| crystal | symmetry | case | method | remark | result |
|---|---|---|---|---|---|
| SH on P's site in free-standing monolayer phosphorene | - | - | r2SCAN+rVV10 | not checked against measurements | formation energy when neutral (from α-S, H2 gas and black P) 0.35 eV; formation energy when neutral (with P from the monolayer itself and the rest from the elements) 0.44 eV |
| perovskite SrTiO3 with 3 Hf for Ti in 8 formula units | - | one quasi-random cell, stress-free, space group P1, pseudocubic axes a ≤ b ≤ c | r2SCAN+rVV10 | not checked against measurements; the cell is polar, so this may be a frozen ferroelectric's response; omits the quantum motion that keeps real SrTiO3 non-polar; includes local shifts around the defects | ionic polarisation using formal charges 11.1 μC/cm2 |
| clean (001) surface of GaAs in the c(4×4)β structure | - | reaction H2S(g) → SH* + H* (dissociative adsorption) at the two atoms of one dimer (bare As and bare As), middle dimer in its block, cell area 1.28 nm² | RPBE//r2SCAN+rVV10 | r2SCAN+rVV10 missed its lab check on barriers | barrier height referenced to the adsorbed state 1.41 eV; apparent barrier referenced to separated reactants 1.50 eV; energy barrier of the reverse step 0.27 eV; overall activation energy, largest rise from any state to a later one 1.50 eV |
| substrate-free HfO2 film with a thickness of 5 cation layers, cut parallel to the (111) plane of the polar Pca21 crystal | - | polar axis c, with 1 × (O²⁻ added on the positive face and O²⁻ taken off on the negative face) per 45 Å² cell | r2SCAN+rVV10 | the same calculation in HSE06 missed its lab check; the k-mesh can miss a band edge | ionisation energy I from bulk E_v at the surface with positive bound charge 6.86 eV; depth of the bulk valence band maximum below the vacuum level of the negative polar face 6.01 eV |
| reaction Rh(EtCp)(chd)* → Rh(chd)* + (EtCp)* on Rh(111) | - | chd: 1,3-cyclohexadiene | optB88-vdW//rev-vdW-DF2 | this method puts whole depositions too far uphill | reaction energy relative to isolated adsorbed species, without coadsorbate interactions -2.06 eV |
| non-crystalline In–Ga–Zn oxide with [In]:[Ga]:[Zn] = 3:1:2 | - | In atom (bonded to 5 O; 2.85 Å from the defect) at interstitial H (charge +1; as a hydroxyl; nearest metals Zn at 2.3 Å, Ga at 2.4 Å, Zn at 2.7 Å, In at 2.8 Å and Ga at 2.9 Å) | LAK on r2SCAN geometries | such values missed their lab check, which had only other elements; a learned potential made the glass | nuclear quadrupole interaction constant C_Q(¹¹⁵In) -164 MHz |
| amorphous InGaZnO4 | - | In atom (bonded to 5 O at 2.02 to 2.40 Å), defect-free, quenched sample 8 | LAK on r2SCAN geometries | such values missed their lab check, which had only other elements; a learned potential made the glass | nuclear quadrupole interaction constant C_Q(¹¹⁵In) 305 MHz |
| C | Fd-3m | intrinsic stacking fault on (111), with 2×10²⁰ free holes per cm³ | r²SCAN | - | normal displacement across the fault (positive for expansion) 0.057 Å |